* fluorite CaF2, oxygen on the fluorine site adjacent to yttrium on the calcium site (OF–YCa), charge 0, atom: Ca with 1 O at 2.30 Å and 7 F at 2.36 to 2.43 Å, 2.3 Å from the defect: HSE06 ΔSCF on r²SCAN geometries (remark: such values missed their lab check, which had only other elements) ΔBE(Ca 2p) vs. defect-free bulk -0.63 eV